Simulation summary

GGA-PBEsol gives SrThCl6 (space group R-3) (remark: without LO-TO splitting) a highest Γ-point phonon frequency of 302 cm^-1.

GGA-PBEsol predicts that Ta2NbSi (space group Ama2) (+1% biaxial strain in (010), no Poisson relaxation) (remark: without LO-TO splitting) has a highest Γ-point phonon frequency of 259 cm^-1.

GGA-PBEsol predicts that ZrCo3B (space group Pm-3m) (remark: without LO-TO splitting) has a highest Γ-point phonon frequency of 692 cm^-1.

r²SCAN predicts that ZrTiFe4 (space group F-43m) (remark: doubtful; without LO-TO splitting) has a highest Γ-point phonon frequency of 367 cm^-1.

EAM (force field) predicts that Ag3PdNi (space group P2/m) (pressure: 8 GPa) (remark: without LO-TO splitting) has a highest Γ-point phonon frequency of 243 cm^-1.

GGA-PBEsol gives Ca4AsBiO (space group I4mm) (remark: without LO-TO splitting) a highest Γ-point phonon frequency of 360 cm^-1.

GGA-PBEsol predicts that VIr3 (space group Pm-3m) (uniaxial [001] strain of +1.5%) (remark: without LO-TO splitting) has a highest Γ-point phonon frequency of 186 cm^-1.

GGA-PBEsol predicts that Mg2HgZn3Te6 (space group P3m1) (remark: without LO-TO splitting) has a highest Γ-point phonon frequency of 283 cm^-1.